Crystal	System	Functional	Remark	log10(r_net / s⁻¹) per site at 150 °C, competing reactions neglected	log10(r_net / s⁻¹) per site at 250 °C, competing reactions neglected	log10(r_net / s⁻¹) per site at 350 °C, competing reactions neglected
amorphous HfO2 with 6.7 OH/nm²	reaction [C6H5N]H* + LaCp3 → [C6H5N]La(C5H5)2* + CpH (LaCp3 = tris(cyclopentadienyl)lanthanum) at a full inhibitor layer of aniline (bound by aniline + OH* → C6H6N* + H2O; 4.2 per nm²), less one molecule per cell,, 1.19 nm² cell, gas at 10 Pa	transition-state theory on ωB97M-V//r²SCAN+rVV10	not checked against measurements; one patch of a glass that a learned potential made; with estimated vibrations	-12.0	-9.9	-8.7